Simulation summary

crystal; symmetry; theory; result
NaCoFeF₆; P312, #149; r²SCAN+U; "density 3.72 g/cm³; energy above competing phases 13 meV/atom"
Cu₃Be₂Zn; P4/mmm, #123; DFT-r2SCAN; "density 7.21 g/cm³; cohesive energy 3.57 eV/atom; states at Fermi level 0.239 per eV per atom"
FeGa₂; I4/mmm, #139; DFT-r2SCAN; "density 6.94 g/cm³; energy above competing phases 54 meV/atom; cohesive energy 3.50 eV/atom; states at Fermi level 0.41 per eV per atom"
LiHfOsBi; F4̄3m, #216; DFT-PBE; "density 13.61 g/cm³; energy above competing phases 359 meV/atom; cohesive energy 4.90 eV/atom; states at Fermi level 0.13 per eV per atom"
NiMnN₂; R3̄m, #166; DFT-r2SCAN; "density 6.76 g/cm³; cohesive energy 4.53 eV/atom; states at Fermi level 0.023 per eV per atom"
SrCa(CO3)2; P21/c; DFT-r2SCAN; "density 3.09 g/cm³; energy above competing phases 32 meV/atom; cohesive energy 6.03 eV/atom"
TaNi₆Ga; P4/mmm, #123; DFT-r2SCAN; "density 10.87 g/cm³; energy above competing phases -15 meV/atom; cohesive energy 5.18 eV/atom; states at Fermi level 0.16 per eV per atom"
SrLaCuO4; I4mm; DFT-r2SCAN; "density 6.41 g/cm³; cohesive energy 5.50 eV/atom"
La₃TaAs₅; P6₃/mcm, #193; DFT-r2SCAN; "density 7.65 g/cm³; energy above competing phases 65 meV/atom; cohesive energy 5.13 eV/atom; states at Fermi level 0.17 per eV per atom"
Rb₃GdCl₆; P2₁/c, #14; r²SCAN+rVV10; "density 3.11 g/cm³; energy above competing phases 22 meV/atom; cohesive energy 3.95 eV/atom"
MnBe₅P₄; I4̄, #82; r²SCAN+rVV10; "density 2.71 g/cm³; energy above competing phases 49 meV/atom; cohesive energy 4.03 eV/atom"
KTiSe₂; R3̄m, #166; DFT-r2SCAN; "density 4.22 g/cm³; energy above competing phases 27 meV/atom; cohesive energy 4.07 eV/atom; states at Fermi level 0.31 per eV per atom"
Cs2TlCrF6; Fm-3m; DFT-r2SCAN; "density 5.49 g/cm³; energy above competing phases -28 meV/atom; cohesive energy 4.14 eV/atom"
Cs2CuMnCl6; I4/mmm; DFT-PBE; "density 3.38 g/cm³; energy above competing phases -11 meV/atom; cohesive energy 3.12 eV/atom"
Mn₅Fe₂S₈; Amm2, #38; r²SCAN+rVV10; "density 3.41 g/cm³; energy above competing phases 37 meV/atom; cohesive energy 4.34 eV/atom"
MnTi2Br6; C2/m; r²SCAN+U+rVV10; "density 4.30 g/cm³; energy above competing phases -1 meV/atom"